[RPBE] alpha-Ta2C, (0001) surface plane: ΔE_ads of undissociated H2 at the RPBE level = -0.40 eV
[DFT (r2SCAN)] LiTa2N3 [Immm, no. 71], neutral missing nitrogen atom, N-rich: formation energy E_f = 3.0 eV
[r2SCAN+rVV10] Rb2Zr3Te6 [C2/m, no. 12]: calculated density = 5.29 g/cc, decomposition energy (negative if stable) = 0 meV per atom, atomisation energy per atom = 4.31 eV/atom, Fermi-level density of states = 0.45 per eV per atom
[r2SCAN+rVV10] K2Nb3Cl9 [C2/m, no. 12]: calculated density = 3.23 g/cc, decomposition energy (negative if stable) = -33 meV per atom, atomisation energy per atom = 4.26 eV/atom